Density, by material and method

BaTaS3 (P63/mmc). Experiment gives 5.8 g/cm³ (hexagonal, BaVS3 type). Calculations give 6.133 g/cm³ with GGA-PBEsol, 5.764 g/cm³ with GGA-PBE and 5.82 g/cm³ with r2SCAN meta-GGA.

grumiplucite (Bi2HgS4) (C2/m). Experiment gives 7 g/cm³ (grumiplucite, calculated from X-ray cell) and 7.02 g/cm³ (grumiplucite, calculated from X-ray cell). Calculations give 6.93 g/cm³ with r2SCAN+D4, 6.75 g/cm³ with r2SCAN meta-GGA and 6.673 g/cm³ with HSE06 hybrid DFT.

HoSBr (Pmmn). Experiment gives 5.28 g/cm³ (FeOCl type, X-ray density). Calculations give 5.37 g/cm³ with r2SCAN+rVV10 and 5.37 g/cm³ with optB86b-vdW.

Ca2SiO3(OH)2 (Pbca). In the lab it is 2.8 g/cm³ (α-dicalcium silicate hydrate, orthorhombic) and 2.721 g/cm³ (α-C2SH, X-ray density). Calculations give 2.74 g/cm³ with r2SCAN meta-GGA.